We ran B3LYP-D4/C-PCM on the third transition state in the aqueous oxidation of the Si-Ge bond of SiH(GeH3)(OH)-GeH3 (a cluster model of SiGe) by peracetic acid (3 further explicit waters, etchant at 1 mol/L, multistep oxidation; at this point: Si-O forms, Ge-O forms, Si-Ge breaks and O-O breaks) and found that its Si-Ge bond distance (bond to the leaving group) is 2.513 angstrom, its imaginary-mode frequency ν_i (magnitude) is 493 cm-1, its incipient Si–O bond length is 2.850 angstrom and its bond angle between the attacking and departing groups is 102 °.
When a Ga atom (bonded to 4 O at 1.81 to 1.88 Å) (the 4th highest in coupling of 4 such) in low-density amorphous structure of InGaZnO4 at 5.24 grams per cubic centimetre (quenched structure 3, no defects) is calculated with r2SCAN (remark: such values missed their lab check; a learned potential made the glass), the ⁷¹Ga quadrupolar coupling constant C_Q is -12.5 MHz and the η (EFG) is 0.75.